## NiAs-type PdSb, (10-10) surface, 7.0 Å film
DFT-LDA results
work function: 4.87 eV

## monoclinic RuIr6 (space group C2/m, no. 12), (100) surface, 8.5 Å film
DFT (PBE) results
work function: 5.08 eV

## orthorhombic PbSn (space group Pmma, no. 51), (100) surface, 4.7 Å film
DFT (PBEsol) results
work function: 4.13 eV

## FeB-type TiSi, (010) surface, 5.5 Å film
DFT (PBEsol) results
work function: 4.20 eV

## NbSSe, bromine-on-selenium substitution (Br(Se)) in a sheet, 8.33% Br
DFT (PBEsol) results
remark: doubtful
work function: 5.85 eV

## tetragonal LiMnAs (space group P4/nmm, no. 129), (100) surface, 9.6 Å film
DFT (PBEsol) results
remark: not the ground state
work function: 3.37 eV

## tetragonal CoPtSi4 (space group P4/mmm, no. 123), (101) surface, 12.8 Å film
DFT (PBEsol) results
work function: 4.88 eV

## RuB2 (space group Pmmn), (100) surface, 7.1 Å film
DFT (r2SCAN) results
work function: 4.88 eV

## monoclinic Mo4SSeTe6 (space group Pm, no. 6), 2D slab, 1 layer
PBE+D3(BJ) results
remark: doubtful
work function: 4.69 eV

## tetragonal Ta2Ga3 (space group P4/m, no. 83), (100) surface, 9.5 Å film
DFT (r2SCAN) results
work function: 3.93 eV

## monoclinic Y2Sc2InN5 (space group C2/m, no. 12), (100) surface, 9.4 Å film
DFT (PBE) results
work function: 3.02 eV

## tetragonal InBi (space group P4/nmm, no. 129), (100) surface, 7.3 Å film
DFT-LDA results
work function: 4.05 eV

## HfTe5 (space group Cmcm), sheet, 2 layers
RPBE results
work function: 4.21 eV

## arsenopyrite (FeAsS), (001) surface, 10.5 Å film
rVV10 results
remark: doubtful
work function: 4.91 eV

## HfZrZn, film with its surfaces parallel to the (110) planes, about 9 Å thick, with Ag for the outermost Zn
RPBE results
work function: 3.90 eV

## orthorhombic FeCoB (space group Ima2, no. 46), (010) surface, 5.0 Å film
WC results
work function: 3.45 eV